symmetric Σ17 (530)[001] tilt boundary in bcc Mo with B atoms at the interface, interstitial solute, N/A = 3.46 nm⁻²; PBEsol + Landauer transport (remark: the same calculation in r2SCAN missed its lab check on pure metals' clean boundaries; the solute changed the boundary's structure; may not be converged); solute-induced increase in specific grain boundary resistance: -0.012 fΩ m²; RA product: 0.799 fΩ m²; ⟨R⟩, average electron reflection probability: 49.7 %; G/A (Landauer): 0.6223 ×10¹⁵ S/m²
hcp Ru (10-13)[1-210] symmetrical tilt grain boundary containing W, substitutional at Ru site, 2.25 solute atoms/nm²; LAK + Landauer transport (remark: the same calculation in r2SCAN missed its lab check on pure metals' clean boundaries; may not be converged); solute-induced increase in specific grain boundary resistance: 0.066 fΩ m²; RA product: 0.385 fΩ m²; ⟨R⟩, average electron reflection probability: 40.4 %; G/A (Landauer): 1.051 ×10¹⁵ S/m²